{"compound": "Al4 Br3 I3 P2", "space_group": "I-4", "system": "Te_I", "method": "the study of a defect (r2SCAN, against HSE06's band edges)", "defect formation energy for a midgap Fermi level, minimized over the allowed atomic chemical potentials [eV]": 0.69}
{"compound": "Ge4 Lu7 O20 Tl1", "space_group": "P1", "method": "r2SCAN", "bulk modulus K [GPa]": 139}